According to HSE06 hybrid DFT, HfFe$_{2}$Al (Immm) (remark: doubtful: the cell isn't fully relaxed) has an electronic density of states near the Fermi level (within about 0.4 eV) of 0.192 states/eV per atom, a degree of spin polarisation around E$_{F}$ of -65.77 % and a highest spin magnetic moment among all atomic sites of 0.802 μB. According to rev-vdW-DF2, Mo2RhPt (P4/mmm) has an electronic density of states near the Fermi level (within about 0.4 eV) of 0.763 states/eV per atom. At the r2SCAN+D3(BJ) level, $\mathrm{Ga_{Bi}}^{×}$ in BiGaSnTe (R3m) (supercell of 28 atoms) shows an electronic density of states near the Fermi level (within about 0.4 eV) of 0.097 states/eV per atom. According to BEEF-vdW, Al substituting for Ga (12-fold site) in Zr3IrGa5 (P31m) (1 in 15) has an electronic density of states near the Fermi level (within about 0.4 eV) of 0.448 states/eV per atom. At the DFT (PBEsol) level, Co$_{4}$Fe$_{4}$Pd$_{3}$PtNi$_{4}$ (C2/m) shows an electronic density of states near the Fermi level (within about 0.4 eV) of 0.923 states/eV per atom, a degree of spin polarisation around E$_{F}$ of -61.18 %, a highest spin magnetic moment among all atomic sites of 2.824 μB and a mixing energy relative to CoFePdNi and CoFePtNi in the P2/m structure of -0.475 meV per atom. According to HISS, HfZr$_{3}$N$_{4}$ (P4/mmm) has an electronic density of states near the Fermi level (within about 0.4 eV) of 0.274 states/eV per atom. At the r2SCAN+SOC level, RhCoZnGa (F$\bar{4}$3m) shows an electronic density of states near the Fermi level (within about 0.4 eV) of 0.485 states/eV per atom. At the r2SCAN meta-GGA level, Cd substituting for Mg in MgRh3B (C2) (1 in 6) shows an electronic density of states near the Fermi level (within about 0.4 eV) of 0.638 states/eV per atom. According to DFT-LDA, B6AlInSb6As2 (Fmm2) has an electronic density of states near the Fermi level (within about 0.4 eV) of 0.106 states/eV per atom. At the r2SCAN+rVV10 level, Lu5Sn3O (Fmmm) shows an electronic density of states near the Fermi level (within about 0.4 eV) of 0.536 states/eV per atom. At the HSE06 hybrid DFT level, a neutral Ti-on-Rh antisite (next to 4 Mg, 6 Rh and 4 Ti) in MgTi2Rh3 (P4/mmm) (24-atom cell) shows an electronic density of states near the Fermi level (within about 0.4 eV) of 0.494 states/eV per atom. At the OFR2 level, Nb$_{2}$AlC MAX phase shows an electronic density of states near the Fermi level (within about 0.4 eV) of 0.374 states/eV per atom. At the BLYP level, Ti$_{5}$Co$_{3}$ (P4/mmm) shows an electronic density of states near the Fermi level (within about 0.4 eV) of 1.003 states/eV per atom and a highest spin magnetic moment among all atomic sites of 0.000 μB. At the DFT-LDA level, a neutral H interstitial in Sc3SiSe2 (C2/c) (36-atom cell) shows an electronic density of states near the Fermi level (within about 0.4 eV) of 0.346 states/eV per atom. At the r2SCAN meta-GGA level, $\mathrm{Ca_{i}}^{×}$ in CaC$_{6}$ (P6$_{3}$/mmc) (supercell of 42 atoms) (remark: doubtful: the cell, or its vacuum, may be too small for this result) shows an electronic density of states near the Fermi level (within about 0.4 eV) of 0.168 states/eV per atom. At the HSEsol level, $\mathrm{Na_{Rh}}$ in NbRh (P4/mmm) (1 out of 16) shows an electronic density of states near the Fermi level (within about 0.4 eV) of 0.616 states/eV per atom. At the HISS level, Sb substituting for Pd in Pd (Fm-3m) (1 in 27) shows an electronic density of states near the Fermi level (within about 0.4 eV) of 1.069 states/eV per atom. According to HSE12, Cd substituting for Ag in AuAgIn4 (P4/mmm) (1 in 4) (remark: doubtful) has an electronic density of states near the Fermi level (within about 0.4 eV) of 0.284 states/eV per atom. According to r2SCAN+D3(BJ)-ATM, $\mathrm{v_{Se}}^{×}$ (site 5 of 8) in Hf$_{4}$ZrSe$_{8}$Te$_{2}$ (P3m1) (supercell of 45 atoms) has an electronic density of states near the Fermi level (within about 0.4 eV) of 0.271 states/eV per atom. According to r2SCAN+rVV10+SOC, ZrCo3B2 (R-3m) has an electronic density of states near the Fermi level (within about 0.4 eV) of 0.495 states/eV per atom. According to HSE06 hybrid DFT, a neutral Ni-on-Sb antisite (4-fold site) in Sr2Ni4SnSb3 (P-4m2) (30-atom cell) has an electronic density of states near the Fermi level (within about 0.4 eV) of 0.462 states/eV per atom. At the MS0 level, $\mathrm{Er_{Cd}}$ in rock-salt cadmium oxide (1 out of 16) shows an electronic density of states near the Fermi level (within about 0.4 eV) of 0.136 states/eV per atom, a degree of spin polarisation around E$_{F}$ of -73.73 %, a net magnetic moment of the simulation cell (spin only) of 2.959 μB and a highest spin magnetic moment among all atomic sites of 2.878 μB. At the HSE06 hybrid DFT level, Ca$_{2}$InBiN (P4/mmm) shows an electronic density of states near the Fermi level (within about 0.4 eV) of 0.168 states/eV per atom. At the DFT (PBEsol) level, $\mathrm{v_{Pt}}^{×}$ (site 2 of 3) in La$_{2}$Pt$_{4}$GeSi$_{3}$ (P$\bar{4}$m2) (supercell of 30 atoms) shows an electronic density of states near the Fermi level (within about 0.4 eV) of 0.483 states/eV per atom.